DFT results

## Zn₂Hg₃TeS₄ (space group No. 44)
r2SCAN+rVV10 results
ρ: 6.78 g/cm³
decomposition energy ΔEd (compound minus competing phases): 69 meV atom⁻¹
energy of cohesion: 2.49 eV atom⁻¹